Task: estimate the PBE result for a (10-10)-oriented surface of WN (#186) (7.5 Å thick film) (remark: doubtful: it includes the strain energy of another functional's geometry).
Answer: surface formation energy 1.32 J/m^2

Q: What does HSE03 give for Y2Hf2O7 (C2/m)?
A: The theoretical minimum vertical band gap is 5.858 eV.

Q: What does LDA give for the (0001) surface of Ir3Pt (P63/mmc) (6.7 Å film) (remark: doubtful: it includes the strain energy of another functional's geometry)?
A: The surface formation energy is 2.37 J/m^2.

Task: estimate the MACE-MPA-0 (machine-learned potential) result for γ-AgI.
Answer: Voigt–Reuss–Hill shear modulus 5.50 GPa, isotropic Young's modulus in the Voigt–Reuss–Hill (VRH) scheme 15.38 GPa, C11 28.49 GPa, C12 23.05 GPa, C44 8.78 GPa and maximum zone-centre phonon frequency ω_max of the modelled cell 105.2 cm-1
Experimentally, AgI (β, P63mc) has a shear modulus of 4.4 GPa and a Young's modulus of 12 GPa.

Q: What does BLYP give for GeSc2SeTe3 (#44) (remark: doubtful: it includes the strain energy of another functional's geometry)?
A: The ΔE_f is -0.91 eV per atom.

Task: estimate the PBEsol result for a (100)-oriented surface of ordered Cd0.4Hg0.4Zn0.2S (#44) (8.1 Å thick film).
Answer: surface formation energy 0.34 J/m^2

Task: estimate the RPBE result for a Fe atom occupying a Ga lattice site in GaBP2 (#115) (1 out of 8) (remark: doubtful: it includes the strain energy of another functional's geometry).
Answer: substitutional energy 0.41 eV

Task: estimate the PBEsol result for Ba2TiTaO6 (Cmmm).
Answer: electronic density of states near the Fermi level (within about 0.4 eV) 0.218 states/eV per atom

Q: What does rev-vdW-DF2 give for a (110)-oriented surface of CsCl-type AgSc (12.2 Å thick film) (remark: doubtful: it includes the strain energy of another functional's geometry)?
A: The surface formation energy is 1.30 J/m^2.

Q: What does PBE give for Hf2TiCo3Ge2Si (Pm) (remark: doubtful: it includes the strain energy of another functional's geometry)?
A: The ΔE_mix vs. P3 Ti3Co3Ge2Si and P3 Hf3Co3Ge2Si is -1.431 meV per atom.

Q: What does PBEsol give for the (100) surface of HInO2 (Pmn21) (8.2 Å film)?
A: The electron affinity is 4.68 eV.

Q: What does rVV10 give for ε-Ti2N?
A: The theoretical band-gap energy is 0.00 eV.